We ran DFT (LDA) on the (010) surface plane of In<sub>2</sub>Te in Cmcm, orthorhombic (t<sub>film</sub> = 19.4 Å) and found that its E<sub>vac</sub> − E<sub>F</sub> is 4.64 eV. When the (100) surface of Rh4Co in C2/m (11.4 Å film) is calculated with DFT (r2SCAN), the density of states within about 0.2 eV of the Fermi energy is 1.400 states/eV per atom, the electron spin polarization in an energy window around E<sub>F</sub> is -6.85 % and the largest local magnetic moment (spin contribution) is 2.180 μB. We ran DFT (r2SCAN) on Pt replacing Nb (7-fold site) in Nb<sub>5</sub>Se<sub>4</sub> in I4/m, tetragonal (1 of 15 replaced) and found that its density of states within about 0.4 eV of the Fermi energy is 0.470 states/eV per atom. We ran r²SCAN+rVV10 on the (001) surface plane of Ta<sub>2</sub>TiO<sub>6</sub> in P4<sub>2</sub>/mnm, tetragonal (t<sub>film</sub> = 4.4 Å) and found that its net magnetization is 0.00 μB/atom. When the (101) surface of Hf4RhCu in P4/mmm (12.2 Å film) is calculated with WC (remark: doubtful: it includes the strain energy of another functional's geometry), the surface energy per unit area is 2.48 J/m². We ran DFT (r2SCAN) on Ba<sub>4</sub>GaTaO<sub>8</sub> in Cmmm, orthorhombic and found that its unit-cell parameter a is 5.759 Å, its b lattice parameter is 13.26 Å and its unit-cell parameter c is 5.750 Å. We ran DFT (r2SCAN) on La<sub>2</sub>SSe<sub>2</sub> in Cmcm, orthorhombic and found that its calculated VBM–CBM gap is 1.12 eV. When CeSeCl in P4/nmm is calculated with DFT-PBEsol, the net magnetization is 0.32 μB/atom.